Simulation summary

Compound, Method, Remark, Bond dissociation energy at 0 K [eV]
the gas-phase dissociation YH(OEt)2 → YH(OEt) + OEt, B2GP-PLYP-D3(BJ)//ωB97X-D3(BJ), not checked against measurements; a structure keeps a stray imaginary mode, 4.93
gas-phase dissociation Ge(OEt)2 → Ge(OEt) + OEt, ωB97M-V//ωB97X-D3(BJ), not checked against measurements; a structure keeps a stray imaginary mode, 3.88
the gas-phase dissociation SbOF → SbF + O, r²SCAN-D4//ωB97X-D3(BJ), not checked against measurements, 4.74
the gas-phase dissociation TiCl3(SMe) → TiCl2(SMe) + Cl, r²SCAN-D4//ωB97X-D3(BJ), not checked against measurements, 4.32